Computed values

Formula	Case	Method	Remark	Result
reaction MoO2(acac)2* → MoO2(acac)* + acac* on Mo(110) precovered with 4.6 NH per nm²	1.75 nm² cell, acac: acetylacetonate	harmonic transition-state theory on optB88-vdW//rev-vdW-DF2	the same calculation in rev-vdW-DF2 missed its lab check on clean surfaces' barriers; only an estimate, as no saddle converged; may be too fast, as any rise to the separated fragments isn't counted	log10 of the forward rate constant in s⁻¹ (200 °C) -4.2; log10 of the forward rate constant in s⁻¹ (300 °C) -1.0; log10 of the forward rate constant in s⁻¹ (400 °C) 1.3; log10 of the reaction probability per collision from the gas (300 °C, if the layer doesn't block it) 0.0
dissociation of adsorbed Ru(CO)₅ into adsorbed Ru(CO)₄ and CO on the Al-terminated RuAl(100) surface precovered with 14.9 aluminum atoms per nm²	1.61 nm² cell	harmonic transition-state theory on optB88-vdW//rev-vdW-DF2	the same calculation in rev-vdW-DF2 missed its lab check on clean surfaces' barriers; an adsorbed state may be short-lived; the surface itself rearranges; the layer is metastable; may be too fast, as any rise to the separated fragments isn't counted; further bonds break past the saddle	log10 of the forward rate constant in s⁻¹ (200 °C) 11.2; log10 of the forward rate constant in s⁻¹ (300 °C) 11.4; log10 of the forward rate constant in s⁻¹ (400 °C) 11.6
cleavage of PCH₃* into CH₃* and P* on the Al/Cu-terminated (101) surface of θ-phase CuAl₂	-	harmonic transition-state theory on rev-vdW-DF2	this method missed its lab check on barriers	log10 of the forward rate constant in s⁻¹ (200 °C) 1.4; log10 of the forward rate constant in s⁻¹ (300 °C) 3.3; log10 of the forward rate constant in s⁻¹ (400 °C) 4.7; log10 of the backward rate constant in s⁻¹ (300 °C, per site at unit coverages) 1.4
Ir(CH₂CHCH₂)(CO)₃* + O* → Ir(CO)₃* + CH₂CH(CH₂)O* over Ir(211) at an O precoverage of 7.7 per nm²	1.82 nm² cell	harmonic transition-state theory on optB88-vdW//rev-vdW-DF2	the same calculation in rev-vdW-DF2 missed its lab check on clean surfaces' barriers; an adsorbed state may be short-lived; it may split as it lands; an earlier saddle may be higher; may be too fast, as any rise to the separated fragments isn't counted	log10 of the forward rate constant in s⁻¹ (200 °C, per site at unit coverages) 1.8; log10 of the forward rate constant in s⁻¹ (300 °C, per site at unit coverages) 3.9; log10 of the forward rate constant in s⁻¹ (400 °C, per site at unit coverages) 5.3